Calculated properties

Calculations on the Ag_{i} defect in α-Ga2O3 with r2SCAN with HSE06 band edges (remark: a lower state may be missing; less sure for a partly filled d or f shell; an unsure finite-size correction; the host's gap may be too narrow) yield a triple donor level (2+/3+) above Ev of 1.56 eV and a triple donor level (2+/3+) below Ec of 3.07 eV. Calculations on a W atom (bonded to 1 F at 2.22 Å and 5 Se at 2.49 to 2.53 Å; bonded to the added F; 3.1 Å into the monolayer WSe2 from the other interface) at a Se vacancy with added 2 F (charge 0; 1.3 Å into the monolayer WSe2 from the interface) in a stack of amorphous HfO2/monolayer WSe2 stack with PBEsol ΔSCF on HSE06+D3(BJ) geometries (remark: atoms' shifts narrowly missed their lab check; one small model of the interface) yield an EB(W 4f, with defect) − EB(W 4f, same atom without defect) of 0.46 eV, a W 4f chemical shift due to initial-state effects, relative to the same atom in the defect-free system of 0.50 eV and a core-hole screening contribution to the W 4f shift with respect to the same atom in the absence of the defect of -0.04 eV. Calculations on one Ru adatom on unpassivated Ge(100) with buckled Ge–Ge dimers in a p(2×2) arrangement (surface reaction allowed) with r2SCAN+rVV10 (remark: this method missed its lab check; an atom lies within the surface; it reacts with the surface, and a lower structure may well be missing) yield an adsorption energy relative to the isolated gas-phase atom (positive = exothermic) of 6.34 eV. Calculations on the (Mg_{B}–Si_{B}) defect complex in zinc-blende BN (charge +1, spin 1/2, about Cs symmetry, nucleus: B with 4 N at 1.53 to 1.56 Å, 1.53 Å from the atom with the most spin, mean of 2 alike) with r2SCAN on HSE06 geometries (remark: in a test radical the isotropic part was over 25% off the all-electron value) yield an isotropic hyperfine parameter a for ¹¹B of -16.7 MHz and an A_dip(¹¹B) (A∥ = A_iso + 2A_dip) of 1.12 MHz. With r2SCAN+rVV10, we obtain for polar orthorhombic (Pca21) ZrO2 with Nd on 6.25% of the cation sites and compensating vacancies on 1.56% of the O sites ((111) film, +2% biaxial strain, one Zr30Nd2O63 SQS) an effective CN of Nd of 6.6, an average bond length of Nd of 2.368 angstrom, an effective CN of Zr of 6.5, an average bond length of Zr of 2.150 angstrom, an effective CN of O of 3.3 and an average bond length of O of 2.157 angstrom. With DD-PBE0 on HSE06 geometries, we obtain for the Rh_{Si} defect in β-Si3N4 (charge -2, spin 3/2, about Cs symmetry, nucleus: Si with 4 N at 1.64 to 1.76 Å, 3.08 Å from the atom with the most spin, mean of 2 alike) an atomic spin population (Voronoi partitioning) of 0.014 electrons. With r2SCAN ΔSCF, we obtain for the Hf_{Ge} defect in hexagonal GeO2 (charge 0, atom: Ge with 4 O at 1.73 to 1.76 Å, 3.3 Å from the defect) (remark: such values missed their lab check) a binding-energy shift of the Ge 2p photoemission peak from its position in the defect-free material of -0.19 eV, an initial-state component of the germanium 2p XPS chemical shift, referenced to the defect-free host of -0.18 eV and a final-state contribution to the Ge 2p core-level shift relative to the perfect crystal of -0.01 eV. Calculations on the V_N + 2H defect close to the interface of SiO2 on the polar faces of Al0.25Ga0.75N (interface 1: metal-face Al0.25Ga0.75N(0001)/SiO2, 1.3 Å into Al0.25Ga0.75N) with HISS (remark: one site in one model; shallow levels aren't counted; the passivant doesn't stay bonded at the defect; the defect moves or rebonds away from this site; includes a wider rearrangement of the stack; its depth differs with its charge) yield a most stable defect charge state with the Fermi energy at the valence-band maximum of Al0.25Ga0.75N of 3 e and a stable defect charge state at EF = EC of Al0.25Ga0.75N of -1 e.